Calculated properties

HSE06-D3//r²SCAN+rVV10 run on CF2/a-SiO2 with 4.1 surface OH groups per nm², coverage 0.69 per nm², reacted: its C on 1 O and 1 Si, inserted into a surface bond, and in the surface 1 Si-O bond opened (remark: the same calculation in r2SCAN+rVV10 missed its lab check; one small patch, and a learned potential made the glass; the surface is metastable, as it has a lower form; other products may be lower) finished: reactive adsorption energy from the gas (negative if exothermic) = -1.67 eV
rev-vdW-DF2//r²SCAN+rVV10 run on Ta(NtBu)(NEt2)3 adsorbed on bare Si(100), with buckled dimers (p(2×2)), coverage 0.42 per nm², reacted: split into TaC12H29N3 (on Si) and C4H10N (on Si), 1 Ta-N bond opened (remark: the same calculation in r2SCAN+rVV10 missed its lab check; other products may be lower) finished: reactive adsorption energy from the gas (negative if exothermic) = -3.47 eV